Computed values

According to transition-state theory on HSE06-D3(BJ)//r2SCAN+rVV10, the etch step (*Ge)GeH2Cl + HF(g) + H2O(g) → *GeH + GeH2ClF(g) + H2O(g) (HF breaking the last Ge-Ge back bond, with H2O as the proton's relay) on Ge(111):H (1 H per top Ge) (1.25 nm² cell) (remark: r2SCAN+rVV10 missed its lab check on barriers; a barrierless path may exist) has a log10 of the elementary-step rate constant in s⁻¹ from the adsorbed state at T = 25 °C of -17.1, a log10 of the elementary-step rate constant in s⁻¹ from the adsorbed state at T = 250 °C of -5.3 and a log10 of the elementary-step rate constant in s⁻¹ from the adsorbed state at T = 600 °C of 1.0.